DFT results

compound & system & theory & remark & solute segregation energy to the lowest-energy site from a substitutional site in bulk Ru (negative if bound) [eV] \\
\hline
Al-doped (10$\bar{1}$1)[1$\bar{2}$10] symmetric tilt GB in hcp Ru & one solute atom per 0.66 nm² & PBEsol & the same calculation in r2SCAN missed its lab check & -0.51 \\